Task: estimate the HSE06 on r²SCAN geometries result for an O atom (bonded to 2 In and 2 Zn at 1.97 to 2.06 Å) in amorphous multicomponent oxide with In, Ga and Zn cations in a mole ratio of 5:1:3 (melt-quench model no. 6, without defects) (remark: such values missed their lab check; a learned potential made the glass).
Answer: NQCC C_Q for ¹⁷O -2.05 MHz

Task: estimate the r2SCAN result for an O atom (bonded to 1 In and 3 Zn; 2.79 Å from the defect) at an O vacancy with one H 2.4 Å away (charge -1; as H on metal; the missing O was bonded to 1 In and 3 Zn; the metals nearest to the vacant site are In at 1.7 Å, Zn at 1.8 Å, Zn at 2.0 Å, Zn at 2.3 Å and In at 3.3 Å) in a-In-Zn-O (cation ratio In:Zn = 1:3) (remark: such values missed their lab check; a learned potential made the glass; it may ionize in a larger cell; metals trap two of the electrons, and in HSE06 such forms are almost never as stable as charge +1).
Answer: NQCC C_Q for ¹⁷O 4.90 MHz and η (EFG) 0.28

Task: estimate the r2SCAN result for an O atom (bonded to 1 In and 2 Ga at 1.85 to 2.04 Å) in amorphous multicomponent oxide with In, Ga and Zn cations in a mole ratio of 3:1:1 (melt-quench model no. 6, without defects) (remark: such values missed their lab check; a learned potential made the glass).
Answer: NQCC C_Q for ¹⁷O 5.00 MHz and η (EFG) 0.29

Q: What does HSE06 on r²SCAN geometries give for an O atom (bonded to 1 Ga and 3 Zn; 2.97 Å from the defect) at an O vacancy (charge +2; the missing O was bonded to 1 In, 2 Ga and 1 Zn; nearest metals In at 1.9 Å, Ga at 2.2 Å, Zn at 2.2 Å, Ga at 2.3 Å and Zn at 2.9 Å) in amorphous multicomponent oxide with In, Ga and Zn cations in a mole ratio of 2:1:1 (remark: such values missed their lab check; a learned potential made the glass)?
A: The NQCC C_Q for ¹⁷O is -2.03 MHz.